Simulation summary

| compound | symmetry | case | method | average volume per atom [Å^3/atom] |
|---|---|---|---|---|
| ordered Ge0.75Si0.25 | #160 | under biaxial strain of +2% in the (0001) plane | GFN1-xTB (tight binding) | 24.4 |